We ran r2SCAN on KPaO2Se (P4mm) and found that its K 3p electron count per atom (filled states) is 6.0, its occupied K 3p band centre relative to the VBM is -12.44 eV, its Pa 6d electron count per atom (filled states) is 1.8, its occupied Pa 6d band centre relative to the VBM is -3.55 eV, its Pa 5f electron count per atom (filled states) is 1.5 and its occupied Pa 5f band centre relative to the VBM is -2.51 eV.